formula, case, functional, remark, shortest bond from adsorbate Cl to surface Ga [Å], shortest bond from adsorbate H to surface O [Å]
HCl on a GaAs(110) slab terminated by one OH per top Ga atom and one H per top As atom, "coverage 0.74 per nm², reacted: split into Cl (on Ga) and OH2 (with OH from the surface, unbound), 1 Cl-H bond opened", r²SCAN+rVV10, "the surface is metastable, as it has a lower form", 2.20, 0.96